According to TASK on r²SCAN geometries, 4H-SiC (P63mc) with Ti on 2.78% of the C sites (1.3×10²¹ cm⁻³) (periodic array of neutral dopants, site beside 4 Si (quasi-cubic), at the undoped r2SCAN lattice, site symmetry m, no spin-orbit coupling) (remark: not checked against measurements) has a computed mean energy of the lowest Ti d level in the gap (above the valence band edge) of 1.25 eV, a computed bottom of the lowest Ti d level in the gap (above the valence band edge) of 0.98 eV, a computed top of the lowest Ti d level in the gap (above the valence band edge) of 1.51 eV, a filling of the lowest Ti d level in the gap of 100 % and a share on Ti of the lowest Ti d level in the gap of 46 %.